Calculated properties

crystal, space group, case, functional, remark, result
trigonal ordered Hf0.8Zr0.2S1.8Te0.2, "P3m1, #156", ε_biax = +1% in the (0001) plane, rev-vdW-DF2, -, calculated band gap 0.00 eV
tetragonal BaPd2Sb2, "I4/mmm, #139", -, MS2, -, density of states within about 0.2 eV of the Fermi level 0.413 states/eV per atom
Ta8Cr, I4/mmm, -, PET-OMat-S (machine-learned potential), -, formation energy 0.02 eV/atom
orthorhombic Ti5C2N3, "Immm, #71", "under biaxial strain of +3% in the (001) plane, other dimensions fixed", HSE06, -, calculated band gap 0.00 eV
tetragonal V3Al, "P4/mmm, #123", -, PET-OMAD-S (machine-learned potential), -, volume 13.4 Å³/atom
rhombohedral LaCaPO, "R-3m, #166", -, MACE-MPA-0 (machine-learned potential), -, bulk modulus 67 GPa
tetragonal SrLi2SiTe4, "I-42m, #121", -, PET-OMAD-S (machine-learned potential), -, volume 29.0 Å³/atom
tetragonal V3Cr5, "P4/mmm, #123", -, optB86b-vdW, doubtful: it includes the strain energy of another functional's geometry, formation energy -0.09 eV/atom
orthorhombic Sr2PtO4, "Cmmm, #65", -, r²SCAN, -, bulk modulus 98 GPa
Hg5Al2, C2/c, -, r²SCAN, -, density of states within about 0.4 eV of the Fermi level 0.334 states/eV per atom
triclinic C9H5N, "P-1, #2", ε_biax = +1.5% in the (010) plane, r2SCAN+D3(BJ), doubtful: the cell may not be fully relaxed, calculated band gap 3.12 eV
tetragonal Sc4HfTaCo6, "I4/mmm, #139", -, HSE12s, -, calculated band gap 0.00 eV